First-principles data

At the r2SCAN+rVV10 level, C13H16N2O6 (No. 2) shows a number of 2p electrons per nitrogen atom in filled states of 3.1 and a N 2p-band center vs. VBM (occupied states) of -3.61 eV.

According to r2SCAN, Ca4IrPd (C2/c) has an interband ε_2 at 3 eV of 7.3 and an interband ε_2 at 5 eV of 4.5.

At the r2SCAN+U shifted to the HSE06 gap level, CePaV2O8 (C2) shows a calculated E_onset − E_g of 0.05 eV, a threshold energy for direct absorption of 10 per micrometer of 1.58 eV, a linear absorption coefficient (direct transitions, 589 nm) of 14 per μm and a limiting efficiency of a 0.5-micrometre-thick solar cell based on the direct absorption spectrum of 30.4 %.

According to r2SCAN, Sc6Si2SbSe3 (No. 12) has a reflectivity at 450 nm of 38 %, a reflectivity at 550 nm of 38 %, a reflectivity at 633 nm of 44 % and a reflectivity at 650 nm of 44 %.